Simulation summary

RPBE run on N3≡Ga• dangling bond near the SiO2/GaN polar-face interfaces, 0.7 Å into the GaN from interface 1, the Ga face, (0001), of GaN against SiO2, total charge 0, reaction: among the atoms of Ga-H + H′2, a step that breaks Ga-O, Ga-H and H-H and forms Ga-H and H-H (remark: one path at one site in one model; the products have a lower arrangement; not checked against measurements) finished: energy of the final state relative to the neutral passivated site alone and H2 in the gas = 0.97 eV